Simulation summary

We ran r²SCAN+rVV10 on KDyS2(10-14) [R-3m] with a KCl(110) [Fm-3m] overlayer and found that its W_sep is 0.353 J m⁻², its d_min (film–substrate) is 2.90 Å and its interfacial dipole is -0.391 eV.